crystal, theory, remark, Ea from the adsorbed reactant [eV]
fragmentation SiH2N(CH3)2(a) → N(CH3)2(a) + SiH2(a) on (210)-oriented HfSi with silicon termination (axis convention b < c < a), r2SCAN+rVV10//rev-vdW-DF2, the same calculation in rev-vdW-DF2 missed its lab check, 1.03